Simulation summary

[vdW-DF2] RuO4 adsorbed at the bare (110) facet of RuAl, associative (non-dissociative) adsorption at 1.00 nm⁻² (remark: partly dissociated, with a bond stretched by over 18%; at best metastable, as a reacted form is lower in r2SCAN+rVV10): shortest bond from adsorbate Ru to surface Al = 2.41 Å